compound & symmetry & case & theory & remark & result \\
\hline
amorphous oxide of In and Ga in the atomic ratio 1:5 & - & O atom (bonded to 3 Ga; 2.61 Å from the defect) at interstitial H (charge -1; as H on metal; nearest metals Ga at 1.6 Å, In at 2.0 Å, In at 3.3 Å, Ga at 3.4 Å and Ga at 3.5 Å) & LAK on r²SCAN geometries & such values missed their lab check; a learned potential made the glass; usually not the lowest form at this charge & ¹⁷O QCC (C_Q) 4.82 MHz \\
unsupported ultrathin film of rutile-phase SnO₂ (P42/mnm) consisting of 4 cation planes parallel to (110) & - & 2×1 surface unit cell, area 43 Å², NH₃ adsorbed on both sides, 2 on each & one-shot HSE06 on r²SCAN+rVV10 orbitals and geometries & this method missed its lab check; sensitive to the arrangement of H; the k-mesh can miss a band edge & average bulk-referenced IP of the two surfaces 6.46 eV \\
c-boron nitride & - & Mg on the B site (MgB), charge 0, spin 1/2, about C3v symmetry, nucleus: Mg with 4 N at 1.82 to 1.87 Å, part of the defect, 1.87 Å from the atom with the most spin & PBEsol on HSE06 geometries & - & magnesium-25 quadrupole coupling constant eQV_zz/h 11.6 MHz; integrated spin magnetization in the atom's Voronoi volume 0.021 electrons \\
3C-SiC & F-43m & interstitial H next to interstitial H, 3C polytype, charge 0, Cs symmetry, local vibrational mode: the 3rd highest of 5, a bend or wag of H across its bond to Si & RPBE at r²SCAN's lattice & - & harmonic frequency 1384 cm-1 \\
pristine MgO(100) & - & band of the antisymmetric deformation of CH3 bonded to Mg and Si (mixed with the antisymmetric deformation of CH3 bonded to N; antisymmetric deformation of CH3 bonded to Si; 3 modes per cell) at the reacting site after the step SiMe3(NMe2) → SiMe3* + NMe2*, 1.4 nm² per periodic cell & rev-vdW-DF2 & such values missed their lab check in r2SCAN+rVV10; the product may have lower forms & intensity-weighted mean harmonic frequency 1406 cm-1 \\
β-Si3N4 & P63/m & Mg on Si's site next to Mg on Si's site, in its lowest form at each charge & DD-r²SCAN & not checked against measurements & lowest eigenvalue of the elastic dipole tensor in charge state -2, with the Fermi level at the VBM (positive for lattice expansion) 16.9 eV; P_2 (principal elastic dipole components ordered P_1 ≤ P_2 ≤ P_3, positive = expansive), q = -2, E_F = E_VBM 24.5 eV; P_1 in the -2 charge state for E_F = E_v (elastic dipole principal values ordered P_1 ≥ P_2 ≥ P_3, positive for dilatation of the crystal) 34.5 eV \\
O interstitial near the amorphous Al₂O₃/amorphous InGa₃Zn₂O₈ interface & - & 1.9 Å into the amorphous InGa3Zn2O8 from interface 1, bonded to 2 Ga + 1 Zn at charge +1, bonded to 1 Ga + 1 In + 1 Zn at charge -2 & r²SCAN & one site in one model; the glass itself may hold the carrier; includes a wider rearrangement of the stack; the defect moves or rebonds away from this site; not converged with the cell's size; the same calculation in HSE06 missed its lab check & Fermi level above the amorphous InGa₃Zn₂O₈ VBM at which charge states 0 and -2 have equal formation energy 0.86 eV \\
amorphous oxide of In and Zn in the atomic ratio 5:1 & - & O atom (neighbours Zn at 1.99 Å (which has 4 O), In at 2.10 Å (5 O), In at 2.20 Å (5 O), In at 2.38 Å (5 O); 3.97 Å from the defect) at an O vacancy (charge +2; the missing O was bonded to 4 In; nearest metals In at 2.2 Å, In at 2.2 Å, In at 2.4 Å, In at 2.4 Å and In at 3.0 Å) & r²SCAN ΔSCF & not checked against measurements; a learned potential made the glass; without the cell's charged background, about 0.2 eV higher per unit of positive charge & ΔE_B(O 1s) with respect to the pristine-film O average 0.67 eV \\
Al₃Ni₂ & P-3m1 & Cr diffusion by exchange with a vacancy, Ni-site substitutional–vacancy pair, vacancy also on the Ni site & PBEsol on r²SCAN geometries & the same calculation in r2SCAN missed its lab check; an upper bound & Q at fixed vacancy concentration 2.01 eV \\
reaction Rh(acac)(cod)* → Rh(acac)* + cod* on Rh(111) precovered with 23.5 B per nm² & - & 1.57 nm² cell, acac: acetylacetonate, cod: 1,5-cyclooctadiene & optB88-vdW//rev-vdW-DF2 & the same calculation in rev-vdW-DF2 missed its lab check on clean surfaces' barriers; the layer has a lower arrangement that the search missed; the barrier may be far too high, as the path may not begin at the reactant's lowest pose; the surface itself rearranges; the layer rearranges into a higher form than its reference, and a lower one may exist; the search may have missed a lower arrangement of the layer; the path may rise further; only an estimate, as no saddle converged & apparent activation energy relative to the gas-phase reactant -2.02 eV \\
elementary step ZrHI₃(ads) + H(ads) → ZrI₃(ads) + H₂(ads) on D023-ZrAl₃(110) (Al termination) & - & - & rev-vdW-DF2 & the saddle is only one stage's, and another may be higher; a lower path, on which other bonds change too, may exist; DFT didn't follow the whole path & breaking Zr-H bond distance at the TS 2.73 Å; d_TS(H–H) of the forming bond 0.76 Å; magnitude of the imaginary frequency at the transition state in the rigid-slab approximation 237 cm-1; q_Bader(ads) at the TS -0.65 e; zero-point energy correction to the forward activation energy -0.02 eV \\
the gas-phase dissociative ionization e⁻ + ScH(tBu)2 → ScH(tBu)⁺ + tBu + 2 e⁻ & - & - & B2GP-PLYP-D3(BJ)//ωB97X-D3(BJ) & not checked against measurements & thermochemical threshold at 0 K 8.23 eV \\